Calculated properties

1. AlNi4La2Si3 (space group #115): PET-OMat-S (machine-learned potential) shear modulus (VRH average) 48.91 GPa, E_VRH 128.8 GPa, elastic stiffness constant C11 191.2 GPa, elastic stiffness constant C12 63.26 GPa, elastic stiffness constant C13 97.86 GPa, elastic stiffness constant C33 155.9 GPa
2. LuHfIn (space group P4/nmm): MACE-MPA-0 (machine-learned potential) shear modulus (VRH average) 32.28 GPa, E_VRH 85.67 GPa, elastic stiffness constant C11 113.6 GPa, elastic stiffness constant C12 69.22 GPa, elastic stiffness constant C13 54.19 GPa, elastic stiffness constant C33 163.9 GPa
3. Sc3InO (space group Pm-3m): MACE-MPA-0 (machine-learned potential) shear modulus (VRH average) 60.65 GPa, E_VRH 149.4 GPa, elastic stiffness constant C11 153.5 GPa, elastic stiffness constant C12 62.60 GPa, elastic stiffness constant C44 73.56 GPa, Poisson's ratio (Voigt–Reuss–Hill average) 0.232
4. Bi2PdZr6 (space group #189): SevenNet-0 (machine-learned potential) shear modulus (VRH average) 11.63 GPa, E_VRH 33.53 GPa, elastic stiffness constant C11 109.4 GPa, elastic stiffness constant C12 93.98 GPa, elastic stiffness constant C13 84.71 GPa, elastic stiffness constant C33 114.8 GPa
5. CuSrO2 (space group #65): MACE-MPA-0 (machine-learned potential) shear modulus (VRH average) 37.07 GPa, E_VRH 96.90 GPa, Poisson's ratio (Voigt–Reuss–Hill average) 0.307, aggregate compressional wave velocity V_P 5.061 km s⁻¹, polycrystalline shear wave velocity 2.671 km s⁻¹, Θ_D (elastic) 363.4 K
6. PtMn3 (space group #223): SevenNet-l3i5 (machine-learned potential) shear modulus (VRH average) 26.90 GPa, E_VRH 75.14 GPa, elastic stiffness constant C11 157.2 GPa, elastic stiffness constant C12 103.3 GPa, elastic stiffness constant C44 26.88 GPa, Poisson's ratio (Voigt–Reuss–Hill average) 0.397
7. ordered Sr2Zn0.5Cd0.5Sn2OS6 (space group #81): r²SCAN shear modulus (VRH average) 19.93 GPa, E_VRH 51.83 GPa, elastic stiffness constant C11 72.19 GPa, elastic stiffness constant C12 33.97 GPa, elastic stiffness constant C13 24.23 GPa
8. ordered In0.4Al0.6As0.8Sb0.2 (space group #44): PET-OMat-S (machine-learned potential) shear modulus (VRH average) 30.76 GPa, E_VRH 77.74 GPa, Poisson's ratio (Voigt–Reuss–Hill average) 0.264, empirical-model Hv 4.645 GPa, aggregate compressional wave velocity V_P 4.623 km s⁻¹, polycrystalline shear wave velocity 2.620 km s⁻¹
9. Mg3BN3 (space group #123): SevenNet-l3i5 (machine-learned potential) shear modulus (VRH average) 50.27 GPa, E_VRH 130.8 GPa, elastic stiffness constant C11 226.9 GPa, elastic stiffness constant C12 27.18 GPa, elastic stiffness constant C13 51.89 GPa, elastic stiffness constant C33 282.2 GPa
10. Sr2Ag2CoO2Se2 (space group I4/mmm): MACE-MPA-0 (machine-learned potential) shear modulus (VRH average) 27.32 GPa, E_VRH 69.55 GPa, elastic stiffness constant C11 95.38 GPa, elastic stiffness constant C12 54.93 GPa, elastic stiffness constant C13 30.70 GPa, elastic stiffness constant C33 59.87 GPa
11. Ag3Al4 (space group R-3m): PET-OMAD-S (machine-learned potential) shear modulus (VRH average) 38.64 GPa, E_VRH 102.1 GPa, elastic stiffness constant C11 131.8 GPa, elastic stiffness constant C12 68.97 GPa, elastic stiffness constant C13 72.49 GPa, elastic stiffness constant C33 176.3 GPa
12. Pd2Ag7 (space group #139): PET-OMat-S (machine-learned potential) shear modulus (VRH average) 29.28 GPa, E_VRH 80.09 GPa, elastic stiffness constant C11 141.8 GPa, elastic stiffness constant C12 65.69 GPa, elastic stiffness constant C13 93.96 GPa, elastic stiffness constant C33 118.5 GPa
13. Sc2O2Se (space group P-3m1): SevenNet-l3i5 (machine-learned potential) shear modulus (VRH average) 48.97 GPa, E_VRH 127.3 GPa, elastic stiffness constant C11 166.8 GPa, elastic stiffness constant C12 77.29 GPa, elastic stiffness constant C13 70.63 GPa, elastic stiffness constant C33 182.3 GPa
14. AlRuNb4C2 (space group #187): PET-OMat-S (machine-learned potential) shear modulus (VRH average) 95.27 GPa, E_VRH 245.8 GPa, elastic stiffness constant C11 337.7 GPa, elastic stiffness constant C12 114.5 GPa, elastic stiffness constant C13 132.8 GPa, elastic stiffness constant C33 320.5 GPa
15. MgBi2O6 (space group C2/m): MACE-MPA-0 (machine-learned potential) shear modulus (VRH average) 39.18 GPa, E_VRH 102.7 GPa, Poisson's ratio (Voigt–Reuss–Hill average) 0.310, aggregate compressional wave velocity V_P 4.231 km s⁻¹, polycrystalline shear wave velocity 2.220 km s⁻¹, Θ_D (elastic) 318.6 K
16. CdMnHf2C (space group #123): SevenNet-l3i5 (machine-learned potential) shear modulus (VRH average) 47.95 GPa, E_VRH 127.7 GPa, elastic stiffness constant C11 250.7 GPa, elastic stiffness constant C12 64.02 GPa, elastic stiffness constant C13 87.04 GPa, elastic stiffness constant C33 170.2 GPa
17. Sn2MnZr6 (space group #189): PET-OMat-S (machine-learned potential) shear modulus (VRH average) 49.65 GPa, E_VRH 128.3 GPa, elastic stiffness constant C11 170.0 GPa, elastic stiffness constant C12 71.49 GPa, elastic stiffness constant C13 79.53 GPa, elastic stiffness constant C33 129.5 GPa
18. YTiMoIr2 (space group I-4m2): PET-OMAD-S (machine-learned potential) shear modulus (VRH average) 50.50 GPa, E_VRH 138.1 GPa, elastic stiffness constant C11 250.3 GPa, elastic stiffness constant C12 126.8 GPa, elastic stiffness constant C13 142.8 GPa, elastic stiffness constant C33 233.3 GPa
19. ZnCaGe2O6 (space group #148): r²SCAN shear modulus (VRH average) 62.01 GPa, E_VRH 159.2 GPa, elastic stiffness constant C11 304.8 GPa, elastic stiffness constant C12 108.7 GPa, elastic stiffness constant C13 38.87 GPa
20. SnAl2ZnN4 (space group #1): PET-OMat-S (machine-learned potential) shear modulus (VRH average) 85.39 GPa, E_VRH 216.6 GPa, maximum zone-centre phonon frequency ω_max of the modelled cell 728.0 cm⁻¹, energy relative to the Pm ordering with 46% unlike pairs -5.649 meV atom⁻¹, Poisson's ratio (Voigt–Reuss–Hill average) 0.269, aggregate compressional wave velocity V_P 7.341 km s⁻¹
21. PtTiS2Se2 (space group #164), on the lattice of TiSnS2Se2: r2SCAN+rVV10 shear modulus (VRH average) 16.80 GPa, E_VRH 39.78 GPa, elastic stiffness constant C11 117.0 GPa, elastic stiffness constant C12 27.86 GPa, elastic stiffness constant C13 3.54 GPa
22. LiSb3O4Cl2 (space group #38): SevenNet-l3i5+D3(BJ) (machine-learned potential) shear modulus (VRH average) 22.76 GPa, E_VRH 60.13 GPa, Poisson's ratio (Voigt–Reuss–Hill average) 0.321, aggregate compressional wave velocity V_P 4.067 km s⁻¹, polycrystalline shear wave velocity 2.089 km s⁻¹, Θ_D (elastic) 275.6 K
23. Ti4MoC2N3 (space group R3m): PET-OMat-S (machine-learned potential) shear modulus (VRH average) 151.6 GPa, E_VRH 381.9 GPa, elastic stiffness constant C11 451.7 GPa, elastic stiffness constant C12 152.8 GPa, elastic stiffness constant C13 185.4 GPa, elastic stiffness constant C33 436.2 GPa
24. SnCdMg2Se4 (space group #5): SevenNet-l3i5 (machine-learned potential) shear modulus (VRH average) 26.37 GPa, E_VRH 68.26 GPa, maximum zone-centre phonon frequency ω_max of the modelled cell 216.6 cm⁻¹, configurational energy (Pmm2 ordering taken as zero) 3.283 meV atom⁻¹, Poisson's ratio (Voigt–Reuss–Hill average) 0.294, aggregate compressional wave velocity V_P 4.141 km s⁻¹
25. ordered K0.5Na0.5AlGe (space group #99): optB86b-vdW shear modulus (VRH average) 10.26 GPa, E_VRH 27.53 GPa, elastic stiffness constant C11 50.94 GPa, elastic stiffness constant C12 46.11 GPa, elastic stiffness constant C13 15.50 GPa, elastic stiffness constant C33 30.94 GPa
26. Ti2MnIr2PdMg2 (space group P-4m2): PET-OMat-S (machine-learned potential) shear modulus (VRH average) 59.78 GPa, E_VRH 154.1 GPa, elastic stiffness constant C11 212.0 GPa, elastic stiffness constant C12 46.67 GPa, elastic stiffness constant C13 101.6 GPa, elastic stiffness constant C33 169.9 GPa
27. ordered BaSrSi0.5Ge0.5S4 (space group #6): PET-OMAD-S+D3(BJ) (machine-learned potential) shear modulus (VRH average) 18.00 GPa, E_VRH 46.84 GPa, Poisson's ratio (Voigt–Reuss–Hill average) 0.301, aggregate compressional wave velocity V_P 3.990 km s⁻¹, polycrystalline shear wave velocity 2.127 km s⁻¹, Θ_D (elastic) 245.1 K
28. PuGe3 (space group Pm-3m): MACE-MPA-0 (machine-learned potential) (remark: not the ground state) shear modulus (VRH average) 39.86 GPa, E_VRH 103.2 GPa, elastic stiffness constant C11 125.1 GPa, elastic stiffness constant C12 62.52 GPa, elastic stiffness constant C44 46.88 GPa, Poisson's ratio (Voigt–Reuss–Hill average) 0.294
29. Al6Zn6Y2La (space group #69): PET-OMat-S (machine-learned potential) shear modulus (VRH average) 44.17 GPa, E_VRH 111.2 GPa, Poisson's ratio (Voigt–Reuss–Hill average) 0.259, aggregate compressional wave velocity V_P 5.182 km s⁻¹, polycrystalline shear wave velocity 2.956 km s⁻¹, Θ_D (elastic) 366.1 K
30. Al2MgO4 (space group #63): SevenNet-l3i5+D3(BJ) (machine-learned potential) shear modulus (VRH average) 125.5 GPa, E_VRH 312.4 GPa, Poisson's ratio (Voigt–Reuss–Hill average) 0.245, aggregate compressional wave velocity V_P 9.717 km s⁻¹, polycrystalline shear wave velocity 5.647 km s⁻¹, Θ_D (elastic) 911.3 K [experiment: Al2MgO4 (Fd-3m): Poisson's ratio = 0.28 (300 K, isotropic aggregate average, from elastic constants); Al2MgO4 (spinel, Fd-3m): shear modulus = 110 GPa (298 K), Young's modulus = 238 GPa (ceramic, 5% porosity), longitudinal speed of sound = 9.95 km/s (mean value for mineral), transverse speed of sound = 5.68 km/s (mean value for mineral), Debye temperature = 863 K (single crystal, 298 K, from elastic constants, Hill average from single-crystal elastic constants, ultrasonic pulse)]
31. In2BiAs (space group P-4m2): LDA shear modulus (VRH average) 18.67 GPa, E_VRH 49.51 GPa, elastic stiffness constant C11 75.43 GPa, elastic stiffness constant C12 28.43 GPa, elastic stiffness constant C13 38.42 GPa, elastic stiffness constant C33 65.99 GPa
32. Ni4Pd4Fe (space group #12): SevenNet-l3i5 (machine-learned potential) shear modulus (VRH average) 63.65 GPa, E_VRH 171.8 GPa, Poisson's ratio (Voigt–Reuss–Hill average) 0.349, aggregate compressional wave velocity V_P 5.207 km s⁻¹, polycrystalline shear wave velocity 2.505 km s⁻¹, Θ_D (elastic) 356.3 K